1. ionizing collision of an electron with a free CH3F molecule producing CH3 + F⁺ + 2e: CCSD(T)//ωB97X-D3(BJ) thermochemical onset at 0 K 21.99 eV
2. amorphous In-Ga-Zn oxide (In:Ga:Zn = 2:2:1), In atom (bonded to 5 O at 2.03 to 2.21 Å), defect-free, quenched sample 6: HSE06 on r2SCAN geometries (remark: such values missed their lab check, which had only other elements; a learned potential made the glass) QCC C_Q for In-115 351 MHz
3. a-SiO2 with 4.1 surface OH sites per nm², band of the Si-O stretch of OH bonded to Si (mixed with the motion of the slab's own bonds; the lower in wavenumber of 2 such; one mode per cell) at the reacting site after the step O-H* + Hf(NEtMe)4 → O-Hf(NEtMe)3* + HNEtMe, 1.5 nm² cell: rev-vdW-DF2 (remark: not checked against measurements; one small patch, and a learned potential made the glass; the product may have lower forms) surface-normal component of the infrared intensity per cell 4.7 km/mol
4. monoclinic Ga2O3, Na_Ga defect, octahedral Ga site, charge -2: r2SCAN Na–O distance (5th to 6th nearest O atoms) 2.28 Å, bond-stretching force constant k between Na and its 5th through 6th closest O atoms 1.7 eV/Å²
5. diffusion of the Co vacancy along the coincidence interface of B20 CoSi(001) with bcc Ta(110), matched at 6:15 surface cells, rotated by 1°, Ta strained by 2.7% and -3.2%: PBEsol (remark: the same calculation in r2SCAN missed its lab check; an idealized interface; not relaxed in its magnetic state; the saddle's electronic state is unsure; the interface was relaxed in a higher electronic state) excess migration barrier over bulk for the easiest direction -0.15 eV, migration barrier in the easiest direction minus the bulk's, plus the segregation energy -0.94 eV
6. polar orthorhombic (Pca21) HfO2 with Ti on 6.25% of the cation sites, (111) film at +3% biaxial strain, one quasi-random Hf30Ti2O64 cell, uniform polarization reversal with oxygen crossing the cation planes, through Pbcm: r2SCAN+rVV10 mean displacement of the anion sublattice relative to the cation sublattice 0.831 Å, path-averaged effective charge of an anion -2.04 e
7. OSG network (SiCOH) of composition Si32C16O48H32 whose bridging units are 25% CH2, reaction Si-C + H2 → Si-H + H-C of one molecule with one Si-C bond, at one 1.88 Å bond picked as typical, with the attacked Si bonded to 2 O and 2 C, and the leaving C to 2 H and 2 Si at angles of 107°, 108° and 118° to the bond, at the transition state: r2SCAN+rVV10 (remark: the glass is a bond-switching model; other bonds change too) imaginary vibrational frequency with the remaining glass atoms frozen 1217 1/cm, Si(attacked)–C(leaving) distance 2.32 Å, distance between the attacked Si and the attacking H of the molecule 1.68 Å, attacking hydrogen–transferred hydrogen separation 1.11 Å, C···H distance (leaving atom to transferred atom) 1.35 Å
8. nitrided SiO2 on Si(110), N atom (bonded to 3 Si at 1.73 to 1.74 Å; 2.7 Å into the amorphous SiO2 from the interface) in a stack: HSE06 (remark: one small model of the interface) ground-state intrinsic atomic orbital (IAO) charge on the nitrogen atom -1.14 e
9. gas-phase dissociative electron attachment e⁻ + YMeCl2 → YCl2⁻ + CH3: CCSD(T)//ωB97X-D3(BJ) (remark: not checked against measurements) thermochemical onset at 0 K 1.25 eV
10. Si(100)-(2×1), with one H on each dimer atom, reaction Si-H* + SiH3Me → Si-SiH2Me* + H2 (SiH3Me = methylsilane), 1.18 nm² cell: rev-vdW-DF2//r2SCAN+rVV10 (remark: r2SCAN+rVV10 missed its lab check on barriers) activation barrier relative to the adsorbed state 2.19 eV, transition-state level, with the zero of energy at the separated reactants 1.94 eV
11. low-density amorphous InGaZnO4 (5.53 g/cm³), O atom (bonded to 4 In; 3.43 Å from the defect) at interstitial H (charge +1; as a hydroxyl; nearest metals Zn at 2.5 Å, In at 2.6 Å, In at 2.6 Å, In at 2.7 Å and Ga at 2.9 Å): r2SCAN (remark: such values missed their lab check; a learned potential made the glass) C_Q (e²qQ/h) of ¹⁷O 3.40 MHz, quadrupole asymmetry parameter η 0.68
12. non-crystalline In–Ga–Zn oxide with [In]:[Ga]:[Zn] = 1:4:1, O atom (neighbours Ga at 1.87 Å (which has 5 O), Ga at 1.93 Å (4 O), In at 2.15 Å (6 O); 2.85 Å from the defect) at an O vacancy (charge +1; the missing O was bonded to 1 In, 2 Ga and 1 Zn; nearest metals Ga at 1.8 Å, In at 2.3 Å, Zn at 2.7 Å, Ga at 2.8 Å and Zn at 3.2 Å): HSE06 on r2SCAN geometries (remark: not checked against measurements; a learned potential made the glass; this form is never the stable one in HSE06) one-third of the trace of the ¹⁷O hyperfine tensor -76.4 MHz, oxygen-17 principal hyperfine parameter A of smallest magnitude -67.3 MHz, ¹⁷O hyperfine principal value (intermediate in magnitude) -68.3 MHz, ¹⁷O hyperfine tensor eigenvalue of greatest magnitude -93.7 MHz
13. Mo(110) (clean surface), reaction Hf(MeCp)2Me(OMe) → Hf(MeCp)2Me* + OMe* (Hf(MeCp)2Me(OMe) = methoxo(methyl)bis(methylcyclopentadienyl)hafnium), 1.12 nm² cell: r2SCAN+rVV10 (remark: crowded by its periodic images) Bader atomic charge of the Hf atom taking part in the reaction, at the transition state 1.73 e, Bader atomic charge of the O atom taking part in the reaction, at the transition state -1.21 e
14. Zr_Al in RuAl(100) (Al termination, depth 5.8 Å): RPBE on rescaled rev-vdW-DF2 geometries (remark: the same calculation in rev-vdW-DF2 missed its lab check on pure metals) reaction energy ΔE for host + Zr(s) → Zr-substituted host + Al(s) -0.08 eV
15. gas-phase reaction Ru(chd)(CO)2 + Si(NH2)4 → RuH(NHSi(NH2)3)(chd)(CO)2, second reactant: a molecular model of an amino group; surface modeled: silicon nitride; chd: 1,3-cyclohexadiene: ωB97M-V//ωB97X-D3(BJ) (remark: not checked against measurements; a species has a lower, rearranged form; the path may end in a higher isomer of the product) 298 K reaction enthalpy 19.3 kJ mol⁻¹, reaction free energy ΔG at 100 °C and 1 bar 88.6 kJ mol⁻¹, reaction free energy ΔG at 200 °C and 1 bar 107.9 kJ mol⁻¹, reaction free energy ΔG at 300 °C and 1 bar 127.1 kJ mol⁻¹, reaction free energy ΔG at 400 °C and 1 bar 146.2 kJ mol⁻¹
16. slab model of the orthorhombic Pca21 Hf0.5Zr0.5O2 (011) surface (free-standing, 8 cation layers), polar axis c, Hf and Zr in alternate planes, with 1 HF taken up on each face per 37 Å² cell: one-shot HSE06 on r2SCAN+rVV10 orbitals and geometries (remark: not checked against measurements; includes the effect of the field from its faces' net charge; it may have no barrier to the lower form; only metastable) surface excess energy per unit area relative to the parent crystal and gaseous HF at 0 K, averaged over both sides 0.601 J m-2, relative energy (references: bulk monoclinic P21/c and free HF, 0 K) 241.9 meV per cation
17. amorphous Si3N4, surface groups: 4.3 NH2/nm² + 4.3 NH/nm², reaction Ru(cymene)(chd) → Ru(cymene)* + chd (Ru(cymene)(chd) = (1,3-cyclohexadiene)(p-cymene)ruthenium), 1.16 nm² cell: optB88-vdW//r2SCAN+rVV10 (remark: not checked against measurements; its edge-sharing tetrahedra may be unusually reactive; one patch of a glass that a learned potential made; the slab has a lower form) ΔE_rxn (separated reactants → adsorbed products) 1.50 eV, reaction energy between isolated reactants and isolated products 2.07 eV, ΔE, separated reactants → separated products, annealed surface 1.25 eV, desorption energy of the gaseous by-product 0.57 eV
18. 4H-CSi (#186), C_i-C_i pair, 4H polytype, charge 0, on the C site with 4 Si at 1.88 to 1.90 Å: r2SCAN C Bader charge (mean of 2 atoms, 2.7 Å from defect centre) -2.73 e, C Bader charge (mean of 2 atoms, 3.0 Å from defect centre) -2.78 e, Si Bader charge (mean of 2 atoms, 3.1 Å from defect centre) 2.75 e, QTAIM charge of a single Si atom 3.5 Å away from the defect centre 2.73 e, QTAIM charge of a single C atom 3.7 Å away from the defect centre -2.75 e
19. aqueous oxidation of the Si-H bond of Si(OSiH3)(SiH3)(OH)-H (a cluster model of silicon with oxygen) by H2O2, 3 further explicit waters, etchant at 1 mol/L, multistep oxidation: r2SCAN-D4/SMD//B3LYP-D4 (remark: this method missed its lab check; in ωB97M-V/SMD it lies below a neighboring minimum, so is no barrier from that side) G(TS1) − G(separated reactants) for Si–O bond formation with H transfer at 25 °C 44.6 kJ mol⁻¹
20. gas-phase dissociation BCl(OEt) → B(OEt) + Cl: r2SCAN-D4//ωB97X-D3(BJ) (remark: not checked against measurements) BDE at 0 K 3.54 eV
21. Cu(hfac)(vtms) adsorbed on Al-terminated θ-CuAl2(001) precovered with 21.9 Cu per nm², 1.83 nm² cell, hfac: hexafluoroacetylacetonate, vtms: vinyltrimethylsilane, SiC5H12: RPBE//rev-vdW-DF2 (remark: the same calculation in rev-vdW-DF2 missed its lab check on clean surfaces; the surface itself rearranges; the layer rearranges into a lower form than its reference; it may split as it lands; the layer is metastable; it binds differently on the clean surface) ΔΔE_ads vs. clean surface (positive = weaker binding) 1.48 eV
22. a-InGaO (In:Ga = 2:1), O atom (bonded to 3 In and 1 Ga; 2.57 Å from the defect) at an O vacancy holding two H (charge 0; as two H on metals; the missing O was bonded to 4 In; nearest metals In at 2.1 Å, In at 2.2 Å, In at 2.6 Å, In at 2.6 Å and In at 3.5 Å): r2SCAN (remark: not checked against measurements; a learned potential made the glass; with the core hole its sign may differ) initial-state contribution to the O 1s binding energy shift from the average over O atoms in the defect-free film 0.40 eV, initial-state ΔBE(O 1s) vs. the same atom without the defect 0.42 eV
23. Ge(111), with one H on each top Ge atom, band of the bend of GeH bonded to three Ge (18 modes per cell), 1.2 nm² cell: r2SCAN+rVV10 (remark: not checked against measurements; this method's intensities are noisy on Si and Ge, and weak ones by twofold or more) surface-normal component of the infrared intensity per cell 0.1 km/mol
24. the gas-phase dissociative electron attachment e⁻ + HfMeCl3 → HfMeCl2⁻ + Cl: r2SCAN-D4//ωB97X-D3(BJ) (remark: not checked against measurements) thermochemical onset at 0 K 4.58 eV